DFT results

interstitial Ru in amorphous Zn2SiO4, Fermi level at mid-gap
functional: DFT (r2SCAN)
remark: not checked against measurements; a learned potential made the glass
lowest-energy charge state: 2 e

germanium (Ge) [Fd-3m, No. 227], boron replacing germanium at the Shockley partial of 30° character, Burgers vector 1/6⟨112⟩, line along ⟨110⟩, glide plane (111), core structure: glide set, with its core atoms paired along the line, one defect per 16.1 Å of line
functional: HSE06 on r²SCAN geometries
remark: not checked against measurements; an electronic state is unsure
most stable charge state at the dislocation core with the Fermi level at mid-gap: -1 e
lowest-formation-energy charge state in the bulk crystal, EF at midgap: -1 e

interstitial Rh in amorphous HfSiO4, Fermi level at mid-gap
functional: r²SCAN+rVV10 on r²SCAN geometries
remark: not checked against measurements; a learned potential made the glass
lowest-energy charge state: 1 e

In dissolved interstitially in low-k organosilicate glass (SiCOH) with two CH3 groups for every three Si, Fermi level at mid-gap
functional: PBEsol on r²SCAN geometries
remark: not checked against measurements; the glass is a bond-switching model
lowest-energy charge state: 1 e

GaAs [F-43m], Bi on As's site at the Ga core of the 90° Shockley partial, Burgers vector 1/6⟨112⟩, line along ⟨110⟩, glide plane (111), core structure: glide set, with the double-period reconstruction, one defect per 16.0 Å of line
functional: HSE06 on r²SCAN geometries
remark: not checked against measurements
most stable charge state at the dislocation core with the Fermi level at mid-gap: 0.00 e
lowest-formation-energy charge state in the bulk crystal, EF at midgap: 0.00 e
charge transition level ε(+2/0) at the dislocation core, relative to the bulk VBM: 0.55 eV

one excess Cu atom in amorphous carbon hydrogenated to 36 at.% H, Fermi level at mid-gap
functional: HSE06 on r²SCAN geometries
remark: not checked against measurements; the glass is a bond-switching model
lowest-energy charge state: 0.00 e

interstitial K in amorphous WO3, Fermi level at mid-gap
functional: PBEsol on r²SCAN geometries
remark: not checked against measurements; a learned potential made the glass
lowest-energy charge state: 1 e

interstitial Cs in amorphous InGaZnO4, Fermi level at mid-gap
functional: DD-PBE0 on r²SCAN geometries
remark: not checked against measurements; a learned potential made the glass
lowest-energy charge state: 1 e

an extra K atom in amorphous ZrSiO4, Fermi level at mid-gap
functional: PBEsol on r²SCAN geometries
remark: not checked against measurements; a learned potential made the glass
lowest-energy charge state: 1 e

an extra In atom in amorphous SiO2 of ordinary density, built by bond switching, Fermi level at mid-gap
functional: PBEsol on r²SCAN geometries
remark: not checked against measurements; the glass is a bond-switching model
lowest-energy charge state: 1 e

extra Rb atom in organosilicate glass (SiCOH) with CH2 as a quarter of its bridges, Fermi level at mid-gap
functional: PBEsol on r²SCAN geometries
remark: not checked against measurements; the glass is a bond-switching model
lowest-energy charge state: 1 e

an extra Ir atom in amorphous Si3N4, Fermi level at mid-gap
functional: HSE06 on r²SCAN geometries
remark: not checked against measurements; a learned potential made the glass; no lower charge was tried; the guest binds to a flaw of the glass in some cells
lowest-energy charge state: -1 e